Calculated properties

Task: estimate the HSE06 result for CuZnBeAlTe4 [I-4].
Answer: computed energy gap 2.59 eV

Q: What does r2SCAN give for the La4NiN2 (010) surface [#63]?
A: The work function φ is 2.59 eV.

Q: What does r2SCAN give for YTa2O5N [#62]?
A: The density is 8.23 g/cc, the energy relative to competing phases is 62 meV atom⁻¹ and the energy of cohesion is 7.38 eV atom⁻¹.

Task: estimate the r2SCAN result for KBa6GdZr2Ti6O24 [#8].
Answer: energy relative to competing phases 21 meV atom⁻¹ and energy of cohesion 6.53 eV atom⁻¹

Task: estimate the r²SCAN+rVV10 result for Ge9As [R3m].
Answer: formation energy per atom 0.01 eV atom⁻¹

Q: What does r2SCAN give for PdGa2Ir3O12 [#65]?
A: The shear modulus μ is 104 GPa and the Young's modulus (Y) is 273 GPa.

Task: estimate the HSE06 with spin-orbit coupling result for InAl7Sb8 [#5].
Answer: computed energy gap 1.48 eV

Q: What does BEEF-vdW give for KW7N12 [#162]?
A: The formation energy per atom is -0.19 eV atom⁻¹.

Task: estimate the r2SCAN result for Pb12O17 [P1].
Answer: percentage area of the main crystallographic form in the equilibrium habit 34 %

Q: What does band alignment (HSE06, as a correction to r²SCAN) give for the (11-1) surface of ThHfO4 [P2/c] (against: InP)?
A: The conduction-band discontinuity ΔEC with respect to InP (HSE06 hybrid functional) is 2.90 eV, the HSE06 valence band offset (hole barrier) from InP is 2.09 eV and the limiting energy barrier from InP at the lowest-energy facet with the HSE06 hybrid functional is 2.09 eV.

Task: estimate the r2SCAN result for Cu3HfO4 [#12].
Answer: total magnetic moment per atom 0.00 Bohr magnetons per atom

Task: estimate the HSE06 result for Cs2LiPO4 [#216].
Answer: computed smallest direct gap 6.82 eV

Task: estimate the r2SCAN result for magnesium orthostannate [#55].
Answer: cell volume per atom 11.1 Å^3/atom

Task: estimate the r2SCAN result for Ba3W2O9 [#167].
Answer: density 7.36 g/cc, energy relative to competing phases 0 meV atom⁻¹ and energy of cohesion 6.32 eV atom⁻¹

Task: estimate the r2SCAN result for Nb2FeAl3 [P63/mmc].
Answer: bulk elastic modulus 158 GPa

Q: What does r²SCAN+U give for NbWO5 [#10]?
A: The density is 6.21 g/cc, the energy relative to competing phases is 35 meV atom⁻¹ and the density of states at the Fermi energy is 0.09 per eV per atom.